First-principles data

Compound	System	Method	Remark	Smallest-magnitude principal value of the ³³S hyperfine tensor [MHz]	Sulfur-33 hyperfine interaction principal value of second-largest magnitude [MHz]	³³S HFC tensor principal component (largest in magnitude) [MHz]
wurtzite gallium nitride	S–vacancy complex (S_N–Va_N), charge +1, spin 1/2, about C1 symmetry, nucleus: S with 4 Ga at 2.26 to 2.34 Å, part of the defect, 3.61 Å from the atom with the most spin	HSE	the isotropic part lacks core polarization	-0.69	-0.80	-1.65